DFT results

| compound | space group | system | method | Bader charge of the Ti atom in charge state +2 [e] | Bader charge of the Ti atom in charge state +1 [e] | Bader charge of the Ti atom in charge state 0 [e] |
|---|---|---|---|---|---|---|
| MgZn7Se8 | F-43m | Ti incorporated on the Mg sublattice, ordered alloy | r2SCAN | 1.73 | 1.60 | 1.35 |